Simulation summary

clean GaP(110) slab, reaction Al(CH3)3(g) → Al(CH3)2* + CH3* (dissociative adsorption; Al(CH3)2 goes to the P atom and CH3 to the Ga atom) at two bonded surface atoms (bare Ga and bare P), 1.25 nm² supercell by r2SCAN+rVV10 -> product bond length r(Al–P) for the newly formed bond 2.35 Å, product bond length r(C–Ga) for the newly formed bond 1.97 Å